{"formula": "CuFe2S3", "sg": "Pnma", "case": "P dopant on a S site (P_S) (next to 2 Cu and 2 Fe), 1 of 12 replaced", "xc": "r2SCAN", "remark": "doubtful: the run may have ended in a false, metastable or unconverged electronic or spin state", "density of electronic states g(E) within roughly 0.4 eV on either side of the Fermi level [states/eV per atom]": 0.696}
{"formula": "Ca5Sn2Sb", "sg": "Fmmm", "case": "In dopant on a Sn site (In_Sn), 1 of 8 replaced", "xc": "SevenNet-l3i5 (machine-learned potential)", "energy of substitution [eV]": 0.63}
{"formula": "(110) Mg2TaPt3 surface", "sg": "P4/mmm", "case": "8.1 Å thin film", "xc": "r2SCAN+SOC", "density of electronic states g(E) within roughly 0.2 eV on either side of the Fermi level [states/eV per atom]": 0.558}
{"formula": "HfV2B6", "sg": "P-31m", "case": "Ga dopant on a B site (Ga_B), 1 of 18 replaced", "xc": "TM", "density of electronic states g(E) within roughly 0.4 eV on either side of the Fermi level [states/eV per atom]": 0.429}
{"formula": "Ti6CoGa2", "sg": "P-62m", "xc": "HSEsol", "density of electronic states g(E) within roughly 0.4 eV on either side of the Fermi level [states/eV per atom]": 0.817}
{"formula": "Y4Ir7Ge6", "sg": "Im-3m", "case": "neutral antisite Ge on the Ir sublattice (Ge_Ir) (4-fold site), 34-atom simulation cell", "xc": "SCAN+rVV10", "density of electronic states g(E) within roughly 0.4 eV on either side of the Fermi level [states/eV per atom]": 0.255}
{"formula": "KTlAu2Te2", "sg": "P-3m1", "case": "neutral Tl vacancy (V_Tl), 24-atom simulation cell", "xc": "r2SCAN", "density of electronic states g(E) within roughly 0.4 eV on either side of the Fermi level [states/eV per atom]": 0.120}
{"formula": "(110) Fe3Ni8 surface", "sg": "C2/m", "case": "9.5 Å thin film", "xc": "PBEsol", "surface formation energy [J/m²]": 2.99}
{"formula": "MgAl2O4", "sg": "I41/amd", "case": "W dopant on a Mg site (W_Mg), 1 of 4 replaced", "xc": "r2SCAN+SOC", "calculated largest energy gap near the Fermi level [eV]": 3.576, "calculated HOMO-LUMO energy gap ΔE_HL [eV]": 0.000}
{"formula": "(101) Hf2Au2In surface", "sg": "P42/mnm", "case": "10.2 Å thin film", "xc": "HISS", "WF [eV]": 3.85}
{"formula": "Cu2CrS4", "sg": "I-42m", "case": "freestanding sheet, 3-layer slab", "xc": "r2SCAN+rVV10", "calculated E_gap [eV]": 0.41}
{"formula": "Y2Pd3ZnSi4", "sg": "P-4m2", "case": "Co substituting for Pd (4-fold site), 1 in 12", "xc": "HSE06", "density of electronic states g(E) within roughly 0.4 eV on either side of the Fermi level [states/eV per atom]": 0.288}